Computed values

| Crystal | Symmetry | Case | Theory | Mean distance to the nearest neighbour [Å] | Mean distance from the Se site to its 3 nearest neighbours [Å] |
|---|---|---|---|---|---|
| CsMgAgSe2 | Cmme | on the lattice of CsMgAgS2 | DFT (r2SCAN) | 2.709 | 2.533 |